Computed values

- atomic H adsorbed on Ir(111) precovered with 2.5 (MeCp) per nm², 1.61 nm² surface supercell: rev-vdW-DF2 Bader charge on the adsorbate (net) -0.13 e, adsorption-induced work function change 0.04 eV, harmonic ν_max of the adsorbate 2088 1/cm
- Co(CO)3(NO) adsorbed on bare RuAl(110), coverage 1.00 per nm², intact: r²SCAN+rVV10 (remark: at best metastable, as a reacted form is lower in r2SCAN+rVV10) Bader charge on the adsorbate (net, positive for electron loss) -2.39 e, work function change upon adsorption 0.69 eV
- CCHCHCHCHC adsorbed on Ru(0001): rev-vdW-DF2 Bader charge on the adsorbate (net) -1.04 e, work function shift on adsorption at 1 adsorbate per 1.02 nm² -0.73 eV, harmonic ν_max of the adsorbate 3040 1/cm
- MeOH adsorbed on a free monolayer of WS2, molecular adsorbate, areal density 0.72 nm⁻²: r²SCAN+rVV10 Bader charge on the adsorbate (net, positive for electron loss) 0.00 e, ΔE_vac on adsorption -0.19 eV
- HCl* on Ni/Si-terminated NiSi(111) precovered with 6.9 Cl*/nm², 1.16 nm² surface supercell: rev-vdW-DF2 Bader charge on the adsorbate (net) -0.02 e, adsorption-induced work function change 0.09 eV, harmonic ν_max of the adsorbate 2664 1/cm
- CN adsorbed on the Si-terminated (10-11) surface of hexagonal MoSi2: rev-vdW-DF2 (remark: the surface itself rearranges) Bader charge on the adsorbate (net) -1.01 e, work function shift on adsorption at 1 adsorbate per 1.07 nm² 0.01 eV, harmonic ν_max of the adsorbate 1801 1/cm
- cyclo[CH2CH2CHCHCH2CHCHCH]* on Rh(211): rev-vdW-DF2 Bader charge on the adsorbate (net) -0.12 e, work function shift on adsorption at 1 adsorbate per 1.07 nm² -0.93 eV, harmonic ν_max of the adsorbate 3037 1/cm
- atomic Cl adsorbed on bare InP(110), coverage 0.68 per nm²: r²SCAN+rVV10 Bader charge on the adsorbate (net, positive for electron loss) -0.64 e, ΔE_vac on adsorption 0.36 eV, modulus of the adsorbate's Hirshfeld-projected spin magnetic moment 0.00 μB
- HNMe2 adsorbed on bare cubic TaN(100), distorted, molecular adsorbate, areal density 0.65 nm⁻²: r²SCAN+rVV10 (remark: the thin slab distorts; the surface is metastable, as it has a lower form) Bader charge on the adsorbate (net, positive for electron loss) 0.02 e, work function change upon adsorption -0.52 eV
- SiH4 on the α-cristobalite SiO2(101) facet with 4.9 Cl atoms per nm², molecular adsorbate, areal density 0.61 nm⁻²: r²SCAN+rVV10 Bader charge on the adsorbate (net, positive for electron loss) 0.00 e, ΔE_vac on adsorption 0.01 eV
- Ti(N(CH3)2)Cp adsorbed on Si/Ti-terminated C54-TiSi2(131) (axes a < b < c): rev-vdW-DF2 Bader charge on the adsorbate (net) 0.21 e, work function shift on adsorption at 1 adsorbate per 1.11 nm² -0.66 eV, harmonic ν_max of the adsorbate 3150 1/cm
- ZrCp(NMe2)3 adsorbed on hydroxylated bixbyite Y2O3(111), with 3.1 bridging OH per nm², molecular adsorbate, areal density 0.52 nm⁻²: r²SCAN+rVV10 Bader charge on the adsorbate (net, positive for electron loss) -0.19 e, ΔE_vac on adsorption 0.22 eV